Computed values

When MgSiAs2 (magnesium silicon arsenide) [Pna2_1] is calculated with r²SCAN+D3(BJ) (remark: without LO-TO splitting), the highest optical phonon frequency at Γ is 413 cm-1. When Mo4Al3Pt [Fmm2] is calculated with SevenNet-l3i5 (machine-learned potential) (remark: without LO-TO splitting), the highest optical phonon frequency at Γ is 309 cm-1. We ran PBEsol on β-bismuth tetratitanate (uniaxial strain ε = -0.5% along [010]) (remark: without LO-TO splitting) and found that its highest optical phonon frequency at Γ is 882 cm-1. We ran rVV10 on SeTe2 [P1] (+1% biaxial strain parallel to (001)) (remark: without LO-TO splitting) and found that its highest optical phonon frequency at Γ is 156 cm-1. We ran HSE06 on CrB-type YGe (+2.4% [010]/[100] shear strain) (remark: without LO-TO splitting) and found that its highest optical phonon frequency at Γ is 212 cm-1. We ran rev-vdW-DF2 on TiMoSe2Te2 [P-6m2] (remark: without LO-TO splitting) and found that its highest optical phonon frequency at Γ is 320 cm-1. When MgLiVO4 [Cmcm] is calculated with r²SCAN (remark: without LO-TO splitting), the highest optical phonon frequency at Γ is 919 cm-1. We ran r²SCAN on AlB2N3 [Cmc21] (at 12 GPa) (remark: without LO-TO splitting) and found that its highest optical phonon frequency at Γ is 1164 cm-1. When SiGeN2O [P1] (+1.5% biaxial strain in the (001) plane) is calculated with PBEsol (remark: without LO-TO splitting), the highest optical phonon frequency at Γ is 926 cm-1. When KSnFI2 [P2_1/m] is calculated with rVV10 (remark: without LO-TO splitting), the highest optical phonon frequency at Γ is 369 cm-1. We ran r²SCAN on ordered Zn0.75Cd0.25S0.25Se0.25Te0.5 [Cm] (remark: without LO-TO splitting) and found that its highest optical phonon frequency at Γ is 280 cm-1. We ran PBEsol on Sc2AlN3 [I4/mmm] (at p = 3 GPa) (remark: without LO-TO splitting) and found that its highest optical phonon frequency at Γ is 719 cm-1.